We ran HSE06 + spin-orbit coupling on electron transport in HgIn₄As₄Se (R3m, no. 160) and found that its thermoelectric power at room temperature and a carrier density of 1e+18 cm⁻³ is -87 μV K⁻¹ and its thermoelectric power at room temperature and a carrier density of 1e+19 cm⁻³ is -33 μV K⁻¹.